Crystal & Symmetry & System & Method & Remark & V/N [Å3/atom] \\
\hline
ordered Ba0.5Sr0.5HfO3 & P4/mmm, No. 123 & - & SCAN & - & 14.0 \\
C2TiV & R-3m, No. 166 & - & GFN1-xTB (tight binding) & - & 9.1 \\
Pb4Te3Se & Pm-3m & +1% uniaxial strain along [110] & DFT-LDA & - & 30.9 \\
Pb2ZrTiO6 & P4mm & - & DFT (PBEsol) & - & 13.4 \\
BaHf2O6Pb & Pmm2, No. 25 & - & MACE-MPA-0 (machine-learned potential) & - & 14.8 \\
ordered Cd0.5Zn0.5SnO2 & Pmm2, No. 25 & - & MACE-MPA-0 (machine-learned potential) & doubtful: it relaxed to a cell whose proportions differ from the given one's by over 8% & 16.2 \\
HfO9Sr3Zr2 & Cmmm, No. 65 & - & SevenNet-l3i5 (machine-learned potential) & - & 14.6 \\
CFe4SnTi2 & P4/mmm, No. 123 & under an applied pressure of 10 GPa & DFT (PBE) & - & 11.5 \\